Simulation summary

| compound | system | functional | remark | IR band intensity per simulation cell (electric field along the surface normal) [km/mol] |
|---|---|---|---|---|
| low-cristobalite SiO2(101) (single-silanol coverage: 4.9 nm⁻²) | band of the bend of OH bonded to Si (one mode per cell) at the reacting site after the step O-HfCl(OH)2* + H2O → O-Hf(OH)3* + HCl (earlier: HfCl4 binds at O-H and loses Cl as HCl, then H2O replaces the grafted group's Cl with OH, releasing HCl (twice)), cell area 1.6 nm² | DFT-PBEsol | not checked against measurements; the product may have lower forms | 20 |